Computed values

With r2SCAN with spin–orbit coupling, we obtain for CaZn$_{2}$(AsO$_{4}$)$_{2}$ (P-1, no. 2) an energy separation of the spin-split valence bands of 0.00 meV, a linear spin-splitting coefficient for holes of 0.00 eV Å, a spin splitting of the conduction band of 0.00 meV and a coefficient α of the linear-in-k spin splitting in the conduction band of 0.00 eV Å.
Calculations on K4Au3I (R-3m) with r2SCAN with spin–orbit coupling yield an energy separation of the spin-split valence bands of 0.00 meV, a linear spin-splitting coefficient for holes of 0.00 eV Å, a spin splitting of the conduction band of 0.00 meV and a coefficient α of the linear-in-k spin splitting in the conduction band of 0.00 eV Å.
With r2SCAN with spin–orbit coupling, we obtain for C$_{8}$H$_{11}$NO$_{3}$S$_{2}$ (P-1, no. 2) an energy separation of the spin-split valence bands of 0.00 meV, a linear spin-splitting coefficient for holes of 0.00 eV Å, a spin splitting of the conduction band of 0.00 meV and a coefficient α of the linear-in-k spin splitting in the conduction band of 0.00 eV Å.
With r2SCAN with spin–orbit coupling, we obtain for rock-salt cesium hydride an energy separation of the spin-split valence bands of 0.00 meV, a linear spin-splitting coefficient for holes of 0.00 eV Å, a spin splitting of the conduction band of 0.00 meV and a coefficient α of the linear-in-k spin splitting in the conduction band of 0.00 eV Å.